compound  system  method  remark  Ga 1s BE shift (initial state only) vs. mean Ga BE of the defect-free film [eV]  initial-state Ga 1s core-level binding energy shift relative to the same atom in the defect-free structure [eV]
amorphous InGaZnO₄  Ga atom (with a share of the trapped electrons; neighbours O at 1.86, 1.87 and 1.99 Å; nearest metal Zn at 2.34 Å; 3.66 Å from the defect) at interstitial H (charge -1; as a hydroxyl; nearest metals Zn at 2.4 Å, Zn at 2.5 Å, Zn at 2.6 Å, In at 2.6 Å and Ga at 2.8 Å)  DFT-r2SCAN  not checked against measurements; a learned potential made the glass; it may ionize in a larger cell; metals trap two of the electrons, and in HSE06 such forms are almost never as stable as charge +1; without the cell's charged background, about 0.2 eV higher per unit of positive charge; with the core hole its sign may differ  -0.23  -0.26